Simulation summary

r²SCAN gives AlTi3S6 (space group P-1) an electric field gradient (EFG) V_zz at aluminum nuclei of -0.57 ×10²¹ V/m², an EFG asymmetry (Al) of 1, a magnitude of e²qQ/h at the Al site of 2.02 MHz and a highest nuclear quadrupole resonance frequency of aluminum of 0.536 MHz.